compound  case  functional  remark  jump length across the barrier [angstrom]  largest shift in position of a glass atom from before to after the hop [angstrom]  ETS − E(shallower site) for that single hop at coarser settings [eV]  migration energy Em for that individual jump from its deeper side, computed with coarser settings [eV]
ZrO2 in non-crystalline form  one triplet O2 molecule, at one cell's bottleneck, in a ring of 4 Zr and 4 O atoms, centred 1.69 Å from the nearest atom of the undisturbed glass, closest contact O to O 2.18 Å  r²SCAN+rVV10  a learned potential made the glass; bonds of the glass change; the search can miss sites where the gas takes an electron or reacts; for the intact gas, which may also react with the glass; the gas is partly an ion, which semilocal DFT favours; some of the gas's spin passes to the glass; a lower path may be missing  5.2  0.9  1.86  2.12
amorphous GeS2  one NH3 molecule, at one cell's bottleneck, centred 2.67 Å from the nearest atom of the undisturbed glass, closest contact H to S 2.60 Å  r²SCAN+rVV10  a learned potential made the glass; one of the path's saddles is unconfirmed, so the barrier may be too low; a lower path may be missing  3.7  0.5  0.35  0.42
amorphous Nb2O5  one Kr atom, at one cell's bottleneck, in a ring of 7 Nb and 7 O atoms, centred 1.97 Å from the nearest atom of the undisturbed glass, closest contact Kr to O 2.72 Å  r²SCAN+rVV10  a learned potential made the glass; bonds of the glass change  2.3  2.3  0.61  2.40
Si30B8O72 glass (a borosilicate with cation ratio B:Si = 4:15)  one CO2 molecule, at one cell's bottleneck, in a ring of 6 Si, 1 B and 7 O atoms, centred 1.88 Å from the nearest atom of the undisturbed glass, closest contact C to O 2.43 Å  r²SCAN+rVV10  the glass is a bond-switching model  4.6  0.5  0.03  1.41
F-doped silicon oxide (SiOF) with 7 at.% F (amorphous Si36F8O68 model)  one Xe atom, at one cell's bottleneck, in a ring of 10 Si and 10 O atoms, centred 1.55 Å from the nearest atom of the undisturbed glass, closest contact Xe to F 2.80 Å  r²SCAN+rVV10  the glass is a bond-switching model  2.6  1.7  0.31  0.53
TiSi2O6 in non-crystalline form  one HCl molecule, at one cell's bottleneck, in a ring of 1 Ti, 7 Si and 8 O atoms, centred 1.76 Å from the nearest atom of the undisturbed glass, closest contact H to O 1.69 Å  r²SCAN+rVV10  a learned potential made the glass; bonds of the glass change; for the intact gas, which may also react with the glass; counted from a lower form of the glass  4.2  0.8  1.28  1.41
TiO2 in non-crystalline form  one N2 molecule, at one cell's bottleneck, in a ring of 6 Ti and 6 O atoms, centred 1.52 Å from the nearest atom of the undisturbed glass, closest contact N to Ti 2.09 Å  r²SCAN+rVV10  a learned potential made the glass; bonds of the glass change; one of the path's saddles is unconfirmed, so the barrier may be too low; a lower path may be missing  2.2  1.6  0.36  0.58
amorphous Si44O66 cell representing SiOₓ at x = 1.5  one N2 molecule, at one cell's bottleneck, in a ring of 6 Si and 6 O atoms, centred 1.96 Å from the nearest atom of the undisturbed glass, closest contact N to O 2.44 Å  r²SCAN+rVV10  the glass is a bond-switching model  6.6  0.1  1.85  1.97
Si52N56H16 supercell representing Si-rich amorphous SiN:H with 13 at% H  one Ar atom, at one cell's bottleneck, in a ring of 6 Si and 4 N atoms, centred 1.04 Å from the nearest atom of the undisturbed glass, closest contact Ar to Si 2.35 Å  r²SCAN+rVV10  the glass is a bond-switching model; bonds of the glass change  4.5  1.1  1.21  4.77
GeSe2 in non-crystalline form  one triplet O2 molecule, at one cell's bottleneck, in a ring of 10 Ge and 10 Se atoms, centred 2.5 Å from the nearest atom of the undisturbed glass, closest contact O to Se 2.89 Å  r²SCAN+rVV10  a learned potential made the glass; the search can miss sites where the gas takes an electron or reacts; the top is approximate, as no saddle converged  6.4  0.2  0.44  0.48